DFT results

Q: What does r²SCAN give for K3ZnF6 (space group No. 14)?
A: The average partial charge on potassium by Bader partitioning is 0.90 e, the average partial charge on zinc by Bader partitioning is 1.72 e and the average partial charge on fluorine by Bader partitioning is -0.74 e.

Task: estimate the r²SCAN result for Cu2PdAlSe4 (space group I-42m).
Answer: Cu 3d PDOS per atom integrated over occupied states 9.6, occupied Cu 3d band centre relative to EF -2.41 eV, Pd 4d PDOS per atom integrated over occupied states 9.0, occupied Pd 4d band centre relative to EF -2.54 eV, Al 3p PDOS per atom integrated over occupied states 1.7 and Se 4p PDOS per atom integrated over occupied states 4.6

Q: What does r²SCAN give for Hf3Co7Ni2 (space group R-3m)?
A: The Hf-5d N(EF) per eV per Hf atom is 0.44, the Co-3d N(EF) per eV per Co atom is 0.54 and the Ni-3d N(EF) per eV per Ni atom is 0.28.

Q: What does r²SCAN give for Zr5AgIn4 (space group P4/mmm)?
A: The Zr 4d PDOS per atom integrated over occupied states is 3.1, the occupied Zr 4d band centre relative to EF is -1.59 eV, the Ag 4d PDOS per atom integrated over occupied states is 9.7, the occupied Ag 4d band centre relative to EF is -5.29 eV, the In 5s PDOS per atom integrated over occupied states is 1.1 and the occupied In 5s band centre relative to EF is -6.19 eV.

Q: What does r²SCAN give for Sc2RhGe2 (space group No. 127)?
A: The worst-axis ρ0λ is 22.3 ×10⁻¹⁶ Ω m².

Task: estimate the r2SCAN+rVV10 result for C24H24MnN6O4 (space group No. 2).
Answer: electron effective mass at 2° from the b axis 1.8 mₑ and mn* at 6° to the bc-plane normal 15 mₑ

Task: estimate the HSE result for Rb3WF7 (space group No. 127).
Answer: size of the largest magnetic moment inside any tungsten atomic sphere 0.91 μB

Q: What does r²SCAN give for V3B2 (space group No. 127)?
A: The average interband ε₂ between 800 and 2500 nm is 40.

Task: estimate the r²SCAN result for CaY2Sn2 (space group No. 127).
Answer: average atomic basin volume of yttrium from Bader analysis 22.3 Å^3, average atomic basin volume of calcium from Bader analysis 15.5 Å^3 and average atomic basin volume of tin from Bader analysis 41.5 Å^3

Q: What does r²SCAN give for WSi (space group P213)?
A: The bulk modulus is 249 GPa.

Q: What does r2SCAN+rVV10 give for TaP2Se6 (space group R3)?
A: The energy width ΔE of the hyperbolic window is 0.00 eV and the average interband ε₂ between 800 and 2500 nm is 7.2.

Task: estimate the r2SCAN+U result for Sr2YCu2NiO7 (space group No. 46).
Answer: maximum spin moment within an atomic sphere 1.83 μB, average spin splitting within 1 eV below the valence band maximum 0.020 eV, splitting between spin-up and spin-down bands averaged over the bottom 1 eV of empty states 0.002 eV and energy of the most stable non-altermagnetic spin configuration with respect to the most stable altermagnetic one 2.7 meV per magnetic atom

Q: What does r2SCAN+U give for CeMoBO6 (space group No. 14)?
A: The average atomic basin volume of cerium from Bader analysis is 17.1 Å^3, the average atomic basin volume of molybdenum from Bader analysis is 10.1 Å^3, the average atomic basin volume of boron from Bader analysis is 1.4 Å^3 and the average atomic basin volume of oxygen from Bader analysis is 14.3 Å^3.

Q: What does r2SCAN+rVV10 give for C14H20CoN10O8 (space group No. 2)?
A: The average atomic basin volume of cobalt from Bader analysis is 9.1 Å^3, the average atomic basin volume of carbon from Bader analysis is 7.0 Å^3, the average atomic basin volume of oxygen from Bader analysis is 16.3 Å^3, the average atomic basin volume of nitrogen from Bader analysis is 15.0 Å^3 and the average atomic basin volume of hydrogen from Bader analysis is 3.7 Å^3.

Task: estimate the r²SCAN result for Sb2(SO4)3 (antimony trisulfate) (space group No. 148).
Answer: average partial charge on antimony by Bader partitioning 2.23 e, average partial charge on sulfur by Bader partitioning 4.09 e and average partial charge on oxygen by Bader partitioning -1.39 e

Task: estimate the r2SCAN+U result for ZnVSi2O6 (space group No. 15).
Answer: electron effective mass at 15° from the normal to the ab plane 0.45 mₑ, electron effective mass along [010] 0.52 mₑ and effective electron mass at 15° to the a direction 0.56 mₑ

Q: What does r²SCAN give for Hf3RuAl3Ge2 (space group No. 189)?
A: The magnitude of CQ(Al) is 9.68 MHz, the Al NQR frequency ν_NQR (highest line) is 2.81 MHz, the Vzz at the Ge nucleus is -4.78 ×10²¹ V/m², the Ge-site field-gradient asymmetry parameter is 0.00, the magnitude of CQ(Ge) is 22.7 MHz and the Ge NQR frequency ν_NQR (highest line) is 3.78 MHz.

Q: What does HSE give for (NH4)2Cu3(PO3F)4 (space group No. 14)?
A: The calculated Eg is 4.16 eV.

Task: estimate the r2SCAN+rVV10 result for Fr2Sr2BiSb (space group No. 99).
Answer: V/N 49.0 A^3/atom

Task: estimate the r2SCAN+rVV10 result for Ag2S (silver(I) sulfide) (space group No. 129).
Answer: hole effective mass in the ab plane 0.40 mₑ and mh* (∥ c) 0.51 mₑ
Experimentally, Ag2S (α, acanthite, P21/c) has a hole mass of 1.096 m_e (polycrystal).

Q: What does r²SCAN give for ThNi2Ge2 (space group I4/mmm)?
A: The V/N is 16.8 A^3/atom.

Task: estimate the r²SCAN result for Y3Pd3Zn8 (space group Immm).
Answer: bulk modulus 95 GPa

Q: What does r2SCAN+U shifted to the HSE06 gap give for CsBaVF6 (space group No. 74)?
A: The refractive index along the a axis at 589 nm is 1.47, the real part of the refractive index for E ∥ b at 589 nm is 1.51 and the index of refraction along c at a wavelength of 589 nm is 1.51.

Task: estimate the r²SCAN result for LaRuAl5 (space group No. 123).
Answer: La 5d PDOS per atom integrated over occupied states 2.8, occupied La 5d band centre relative to EF -2.24 eV, La 4f PDOS per atom integrated over occupied states 0.1, occupied La 4f band centre relative to EF -1.45 eV, Ru 4d PDOS per atom integrated over occupied states 7.7 and occupied Ru 4d band centre relative to EF -2.38 eV

Q: What does r2SCAN+rVV10 give for Rb2ThSe3 (space group C2/m)?
A: The E_hull is 0.0 meV per atom, the crystal binding energy relative to isolated atoms is 4.51 eV atom⁻¹, the calculated density is 5.16 g/cm3 and the formation energy per atom including spin-orbit coupling is -1.828 eV atom⁻¹.

Task: estimate the r²SCAN result for Sc6TcTl2 (space group No. 189).
Answer: plasma frequency ωp 2.17 eV, rms electron group velocity at EF 2.20 ×10⁵ m/s, figure of merit ρ0λ 26.4 ×10⁻¹⁶ Ω m², lowest Drude plasma frequency 1.27 eV, ωp,max 3.31 eV and ρλ product along the best axis 12.7 ×10⁻¹⁶ Ω m²

Q: What does r2SCAN+U+rVV10 give for CsNiBr3 (space group P63/mmc)?
A: The ⟨μ_spin(Ni)⟩ including induced moments is 2 μB.

Q: What does r²SCAN give for Na2PdP (space group Cmcm)?
A: The magnetic polarization J is 0.054 T and the spin polarization of the density of states at the Fermi level is -21 %.

Task: estimate the HSE result for Sr2TiSnO6 (space group No. 12).
Answer: calculated Eg 4.69 eV

Task: estimate the r²SCAN result for TiTaPd (space group P4/nmm).
Answer: worst-axis ρ0λ 15.1 ×10⁻¹⁶ Ω m²

Q: What does r²SCAN give for Mg2MnTaN4 (space group No. 10)?
A: The m(Mn) is 3.27 μB and the m(Ta) is 0.03 μB.

Q: What does r²SCAN give for Mg4NiIn (space group No. 71)?
A: The Vzz at the Ni nucleus is -2.29 ×10²¹ V/m², the Ni-site field-gradient asymmetry parameter is 0.23, the magnitude of CQ(Ni) is 8.98 MHz, the Ni NQR frequency ν_NQR (highest line) is 4.53 MHz, the Vzz at the In nucleus is -4.16 ×10²¹ V/m² and the In-site field-gradient asymmetry parameter is 0.91.